Calculations on ScHf₃N₅ (Cm) with r2SCAN+rVV10 yield a calculated band gap of 1.6 eV.

Calculations on Na₂LiAlF₆ (P2₁/c) with HSE06 yield a calculated band gap of 10.1 eV.

Calculations on vanadium(III) oxybromide (Pmmn) with r2SCAN+U yield a calculated band gap of 1.5 eV.

Calculations on Mn2NiAs3 (R-3c) with r²SCAN yield a calculated band gap of 0.0 eV.

With HSE06, we obtain for Ra2BiTaO6 (P3m1) a calculated band gap of 4.5 eV.

Calculations on Fe₂IrH (P3̄m1) with r²SCAN yield a calculated band gap of 0.0 eV.

Calculations on KCaH₃ (Pnma) with HSE06 yield a calculated band gap of 4.5 eV.

Calculations on Tl₂Ba₂Se₃ (R3̄m) with HSE06 yield a calculated band gap of 2.3 eV.